DFT results

* B1 sodium fluoride: PBE calculated lowest direct bandgap 6.09 eV; vs expt.: band gap 11.5 eV